First-principles data

Q: What does PET-MAD-S 1.6 (machine-learned potential) give for RbHgCl3 (space group Pm-3m)?
A: The bulk modulus is 32 GPa.

Task: estimate the PET-OMAD-S (machine-learned potential) result for Ta2W2Ge3Si5 (space group Pm).
Answer: bulk modulus 185 GPa

Q: What does MACE-MPA-0 (machine-learned potential) give for Ta3Nb4VC4 (space group P3m1)?
A: The bulk modulus is 263 GPa.

Task: estimate the PBE result for NaP (sodium monophosphide) (space group P4/mmm).
Answer: bulk modulus 46 GPa

Task: estimate the PET-OMat-S (machine-learned potential) result for PtNi2GeSi2 (space group Pmm2).
Answer: bulk modulus 155 GPa

Q: What does MACE-MPA-0 (machine-learned potential) give for Ga3GdO6 (space group Cm)?
A: The bulk modulus is 124 GPa.

Q: What does Stillinger-Weber (force field) give for ordered CdSe0.2Te0.8 (space group R3m)?
A: The bulk modulus is 45 GPa.

Task: estimate the PBE result for InN (indium nitride).
Answer: bulk modulus 111 GPa
When InN (P63mc) is measured, the bulk modulus is 125.5 GPa (wurtzite, fitted with unusually high pressure derivative 12.7, angle-dispersive X-ray diffraction).

Q: What does r2SCAN give for TiSi (titanium monosilicide) (space group Cmmm)?
A: The bulk modulus is 140 GPa.

Task: estimate the GFN1-xTB (tight binding) result for Al4P2AsSb (space group R3m).
Answer: bulk modulus 69 GPa

Task: estimate the PET-OMAD-S (machine-learned potential) result for MgCd2 (space group Fd-3m).
Answer: bulk modulus 54 GPa

Q: What does SevenNet-l3i5 (machine-learned potential) give for Nb5Al2C3 (space group R-3m)?
A: The bulk modulus is 184 GPa.